crystal  space group  case  theory  remark  configurational energy relative to the ordered P-3m1 structure containing 0% unlike pairs [meV/atom]
scandium titanium lead nitride (ScTiPbN)  P-3m1, No. 164  P-3m1-type order, 17% pairs of dissimilar atoms  DFT (LDA)  doubtful: it includes the strain energy of another functional's geometry  5.388